Simulation summary

Sc2W2BC2 [P1], -1.6% biaxial strain in the (001) plane by DFT-r2SCAN -> electronic density of states near the Fermi level (within about 0.4 eV) 0.388 states/eV per atom, strain energy Es 8.896 meV/atom, mean in-plane normal stress in the tension-positive convention -6.821 GPa